tetragonal Ba2Pa2Hf2N7 (P-4m2) by r2SCAN+rVV10 → cell volume per atom 17.0 Å3/atom
CsAuIn2S4 (P-3m1), (10-10) surface by r2SCAN+rVV10 → surface energy γ 0.46 J m⁻²
rhombohedral U2BiSe (R-3m) by r2SCAN → modulus of elasticity in shear 32 GPa, Young modulus 82 GPa
trigonal Hf2ZrC3 (P-3m1) by r2SCAN → formation energy from the elements -1.05 eV atom⁻¹